First-principles data

formula; space group; case; theory; remark; result
CaPdCuZn; R3m; (11-20) surface, 8.5 Å film; DFT-HSE06; -; density of electronic states g(E) within roughly 0.2 eV on either side of the Fermi level 0.398 states/eV per atom
Pd4AuCu; P4/mmm; (101) surface, 10.7 Å film; DFT (LDA); -; work function φ 5.28 eV
BaCaGe2Rh2; P4mm; neutral Ge-on-Rh antisite, 24-site supercell, all Δμ = 0 relative to the elemental phases; r2SCAN+SOC; doubtful: it includes the strain energy of another functional's geometry; formation enthalpy 2.25 eV
(101)-oriented Al4Ir5Mo surface; P4/mmm; 5.7 Å slab; DFT-PBEsol; -; work function φ 4.26 eV
ILaPt; P-3m1; -; mBEEF; -; calculated Eg^dir 1.405 eV
Cu6PdPt; P4/mmm; -; BEEF-vdW; -; density of electronic states g(E) within roughly 0.4 eV on either side of the Fermi level 0.387 states/eV per atom
S3Se2Sn3Te; Cm; two-dimensional crystal, thickness 1 layer; HSE06+D3; -; calculated electronic band gap 0.74 eV
Na2AgAsS4; I-4; -; DFT-PBEsol; -; softest optical mode frequency at q = 0 (negative if unstable) 37.44 cm^-1
Ge2LaPdSi; -; (100)-oriented film, approximately 11 Å thick, indexed in the ordered unit cell, with Y on the outermost La sites; DFT-HSE06; -; calculated electronic band gap 0.00 eV
Pd4Sr2Zn5; Fmmm; Cd-for-Zn substitution (site 3 of 3), 1 out of 15; DFT-PBEsol; -; ΔE_sub 0.37 eV
Hf2Mg3N6Ti; C2/m; -; DFT-PBEsol; -; bulk modulus K 197 GPa
Ba2CPNBr2; Cm; -; PET-MAD-S 1.6 (machine-learned potential); doubtful: it relaxed to a cell whose proportions differ from the given one's by over 8%; bulk modulus K 26 GPa
Pt2Rh5; I4/mmm; -; DFT-r2SCAN; -; density of electronic states g(E) within roughly 0.2 eV on either side of the Fermi level 1.413 states/eV per atom
B2Li2SSe3; C2; -; r2SCAN+D3(BJ); doubtful: it includes the strain energy of another functional's geometry; alloy formation enthalpy from the I-42d parent compounds LiBSe2 and LiBS2 1.986 meV per atom
Ba5Sr4; I4/mmm; neutral interstitial H atom, 27-atom cell, Ba-rich growth conditions; DFT-HSE06; doubtful: it includes the strain energy of another functional's geometry; formation enthalpy -0.76 eV
paramontroseite VO2; Pnma; Ca substituting for V, 1 in 8; DFT-r2SCAN; -; ΔE_sub -0.33 eV
(100)-oriented AsPU surface; P4/nmm; 3.8 Å slab; DFT-r2SCAN; -; E_vac − E_VBM 5.67 eV
Cu5In; Cmmm; Zn-for-Cu substitution (site 1 of 3), 1 out of 30; DFT (LDA); -; ΔE_sub 0.02 eV
(10-10)-oriented InPdTi surface; P63/mmc; 16.0 Å slab; r2SCAN+D3(BJ); -; work function φ 4.80 eV
ordered Mg0.25Zn0.75Pt; I4/mmm; Sn-for-Zn substitution (next to 4 Mg and 8 Pt), 1 out of 15; DFT-PBEsol; -; ΔE_sub 0.16 eV
(10-11)-oriented Ag4In surface; R-3m; 7.7 Å slab; mBEEF; -; work function φ 4.10 eV
Hf2NbVN4; Cm; (010) surface, 7.8 Å film; DFT-HSE06; -; work function φ 3.50 eV
C2N3Nb4V; P3m1; neutral Nb vacancy (site 4 of 4), supercell of 40 atoms; GAM; -; density of electronic states g(E) within roughly 0.4 eV on either side of the Fermi level 0.448 states/eV per atom
ordered W0.75Mo0.25C; -; (100)-oriented film, ~7 Å slab cut parallel to {11-20} of the hexagonal parent structure, with V occupying the outermost Mo sites; DFT-HSE06; -; calculated electronic band gap 0.00 eV
AsCoO4; Imma; Mo-for-As substitution, 1 out of 4; DFT-PBEsol; -; "cell spin magnetic moment 1 μ_B; maximum spin magnetic moment on a single atom 0.512 μ_B"
As2In4NP; Pmm2; Si-for-P substitution, 1 out of 4; DFT-r2SCAN; -; "cell parameter a 4.068 angstrom; unit-cell parameter b 8.238 angstrom; unit-cell edge length c 5.763 angstrom; doped-site bond distance d_avg, averaged over the 4 nearest neighbours 2.580 angstrom; ΔV_atom/V_atom 0.415 %"
RhCo8; I4/mmm; -; v2-sregTM; -; "density of electronic states g(E) within roughly 0.4 eV on either side of the Fermi level 0.991 states/eV per atom; spin polarisation near the Fermi level -62.04 %; maximum spin magnetic moment on a single atom 1.785 μ_B"
Ti6Ni7Al16; Fm-3m; Ge substituting for Al (12-fold site), 1 in 16; DFT-HSE06; -; ΔE_sub 0.12 eV
Ba3Hf2O9Sc; P-3m1; Zr-for-Hf substitution, 1 out of 4; DFT-r2SCAN; -; ΔE_sub 0.28 eV
TiCl2; R3m; sheet, 4 layers; DFT (LDA); -; calculated electronic band gap 0.83 eV
TiHf2TaSe8; C2/m; Te substituting for Se (next to 1 Hf and 2 Ta), 1 in 24; HSE06+D3(BJ); doubtful: it includes the strain energy of another functional's geometry; ΔE_sub 0.83 eV
(100)-oriented ordered GaP0.8Sb0.2 surface; I-4; 17.6 Å slab; DFT-r2SCAN; -; E_vac − E_VBM 4.93 eV